First-principles data

bimolecular oxidative-addition reaction between Ni(CO)3(g) and HI(g) producing NiHI(CO)3(g) by ωB97X-D3(BJ) (remark: the path may end in a higher isomer of the product) => ΔSr(T = 298 K, P = 1 bar) -143.5 J/(mol K), ΣZPE(products) − ΣZPE(reactants) 9.0 kJ mol⁻¹
the reaction Ru(tmm)(CO)3* → Ru(tmm)(CO)2* + CO* on Ru(10-15), tmm: trimethylenemethane by harmonic transition-state theory on RPBE//rev-vdW-DF2 (remark: an earlier saddle may be higher; it probably has a faster way to split; the saddle is mainly another motion than the bond's breaking) => base-10 logarithm of the forward reaction rate constant in s⁻¹ at 200 °C 10.2, base-10 logarithm of the forward reaction rate constant in s⁻¹ at 300 °C 10.6, base-10 logarithm of the forward reaction rate constant in s⁻¹ at 400 °C 10.9, 300 °C reverse rate constant per site at unit coverages, log10(k/s⁻¹) 4.2, log10 of the probability of reaction per surface impingement from the gas at 300 °C 0.0
quartz (silicon(IV) oxide) (P3221), point defect Mg_{Si}, charge -1, spin 1/2, about C1 symmetry, nucleus: Mg with 4 O at 1.84 to 2.01 Å, part of the defect, 2.01 Å from the atom with the most spin by HSE06 (remark: HSE06, which gave the structure, may spread the hole too far; the isotropic part lacks core polarization) => isotropic part of the ²⁵Mg hyperfine tensor 2.96 MHz, dipolar hyperfine constant b(²⁵Mg) with A∥ = a + 2b -0.21 MHz
amorphous Ta2O5, one He atom, at one cell's lowest site, centred 2.79 Å from the nearest atom of the undisturbed glass, closest contact He to O 2.80 Å, at rest by r²SCAN+rVV10 (remark: a learned potential made the glass) => Bader topological charge of He -0.01 e, largest single-atom displacement of the glass network 0.02 Å, strain energy of the glass network 0.00 eV
BN (F-43m), interstitial Al, charge +3 by r²SCAN => on-site spring constant k_min of aluminum in the most compliant direction 36.5 eV/Å², Al self-force constant in the principal direction of intermediate stiffness 36.5 eV/Å², maximum principal value of the onsite force-constant tensor Φii of the aluminum atom 42.7 eV/Å²
a free-standing (100) film of 6 cation layers cut from monoclinic (P21/c) ZrO2, with 4 H2O taken up on each face per 28 Å² cell by r²SCAN+rVV10 (remark: not checked against measurements; some molecules are loosely bound and turn easily; sensitive to the arrangement of H) => average metal–oxygen bond distance for O bonded to 4 cations on the side with the lower vacuum level 2.19 Å, average Bader charge of O bonded to 4 cations at the surface with the lower vacuum level -1.36 e, mean bond distance of OH attached to 1 cation on the side with the lower vacuum level 2.03 Å, avg. Bader charge of 1-fold cation-coordinated OH on the slab face with lower E_vac -0.66 e, average bond length d of OH with 2 cation neighbors on the lower-vacuum-level side 2.14 Å, average net Bader charge of OH with 2 cation neighbors at the lower-vacuum-level surface -0.67 e
β-Si3N4(0001) with 6.0 OH/nm² and 6.0 NH/nm², reaction O-H* + MoO2Cl2 → O-MoO2Cl* + HCl at a full inhibitor layer of bis(dimethylamino)dimethylsilane (bound by SiMe2(NMe2)2 + H* → SiC4H12N* + C2H7N; 2.0 per nm²), 1.50 nm² supercell, gas pressure 10 Pa by transition-state theory on rev-vdW-DF2//r²SCAN+rVV10 (remark: not checked against measurements; an unconfirmed saddle; the slab has a lower form; with estimated vibrations) => Arrhenius activation energy for reaction from the adsorbed state (400 °C) 1.80 eV, log10 of the rate constant from the adsorbed state in s⁻¹ at 400 °C -0.2, log10 of the reverse rate constant in s⁻¹ at 400 °C 7.2, log10 of the reaction probability at 400 °C -14.8
TaNi2 (I4/mmm), r2SCAN structure by r²SCAN + spin-orbit coupling + Boltzmann transport with a constant mean free path (remark: not checked against measurements; the lattice has imaginary phonons at 295 K in one or more functionals) => orbital contribution to the transverse MR ratio (3-axis avg., B·λ = 100 T·nm) 0.27 %, orbital contribution to the transverse MR ratio (3-axis avg., B·λ = 1000 T·nm) 17 %, orbital magnetoresistance with field parallel to current (average of three axes, B times mean free path = 100 T nm) 0.14 %, orbital magnetoresistance with field parallel to current (average of three axes, B times mean free path = 1000 T nm) 8.3 %
the reaction Co(CH2CHCH2)* + H* → Co* + CH3CHCH2* on Co(0001) by rev-vdW-DF2 (remark: this method missed its lab check) => reaction barrier referenced to the separately adsorbed reactants 1.07 eV
SiHCl3* on Si-terminated PtSi(011) (setting with b < a < c) by r²SCAN+rVV10//rev-vdW-DF2 (remark: the same calculation in rev-vdW-DF2 missed its lab check on binding energies) => adsorption free energy in the harmonic approximation at 200 °C and 10 Pa 0.77 eV, adsorption free energy in the harmonic approximation at 300 °C and 10 Pa 1.00 eV, adsorption free energy in the harmonic approximation at 400 °C and 10 Pa 1.23 eV
phosphosilicate glass (P/Si molar ratio 0.125, simulated as Si32P4O74), reaction Si-O + HCl → Si-Cl + H-O of one molecule with one Si-O bond, average of 3 typical bonds by PBE0-D3(BJ) on r²SCAN+rVV10 geometries (remark: barely checked against measurements; the glass is a bond-switching model; probably about 0.2 eV too low, to judge by coupled cluster on molecules; at some sites a higher saddle may lie on the way) => ETS (vs. free gas + empty glass) 1.79 eV, ΔE‡ relative to the molecule's lowest minimum beside the bond 2.00 eV
cobalt monosilicide (P213), freestanding 1.31 nm thick membrane with (100) surface orientation, made, 24 atomic layers thick, both Co/Si surface layers 0.87 Å above the subsurface Co/Si layer as cut by PBEsol on rescaled r²SCAN geometries (remark: functionals differ widely on its moments) => N(EF) 0.529 states/(eV atom)